Computed values

At the HSE06 ΔSCF on r²SCAN+rVV10 geometries level, a surface Si atom (bonded to 3 Si, and to B of the adsorbate; 0.2 Å below the adsorbate-free surface's top heavy atom) beside reacted B2H6 (rearranged) on unpassivated silicon (100) in the p(2×2) tilted-dimer structure (adsorbed at a surface density of 0.85 × 10¹⁴ per cm²) (remark: its lab check passed, but had no case like this; other products may be lower) shows a BE(Si 2p3/2) relative to E_vac of the surface prior to adsorption (single-line experimental calibration) of 104.15 eV and a Si 2p3/2 chemical shift referenced to the substrate's own Si 2p3/2 line of -0.14 eV.
At the HSE06 ΔSCF on r²SCAN+rVV10 geometries level, a surface Si atom (bonded to 4 O, and to N of the adsorbate; 1.5 Å below the adsorbate-free surface's top heavy atom) beside intact adsorbed imidazole on dried a-SiO₂ slab with a free OH coverage of 1.4 nm⁻² and strained Si exposed at the surface (adsorbed at a surface density of 0.69 × 10¹⁴ per cm²) (remark: its lab check passed, but had no case like this; one small patch, and a learned potential made the glass; the surface is metastable, as it has a lower form) shows a BE(Si 2p3/2) relative to E_vac of the surface prior to adsorption (single-line experimental calibration) of 109.25 eV and a Si 2p3/2 chemical shift referenced to the substrate's own Si 2p3/2 line of 0.40 eV.